## MoZrSi4C6 (Pmm2), Nb-on-Zr substitution (Nb_Zr), 1 in every 4 substituted
OFR2 results
remark: doubtful: it includes the strain energy of another functional's geometry
substitution energy: 0.53 eV

## β′-MoO3 (P21/c), Cu substituting for Mo (site 2 of 2), 1 in 8
WC results
remark: doubtful: it includes the strain energy of another functional's geometry
substitution energy: 11.47 eV

## YPt3As (I4mm), Ag substituting for Pt (8-fold site), 1 in 15
N12 results
remark: doubtful: it includes the strain energy of another functional's geometry
substitution energy: 1.12 eV

## TaPt3Se8 (P-3m1), Cl substituting for Se (site 2 of 4), 1 in 24
PET-OMat-S (machine-learned potential) results
remark: doubtful: it includes the strain energy of another functional's geometry
substitution energy: 0.11 eV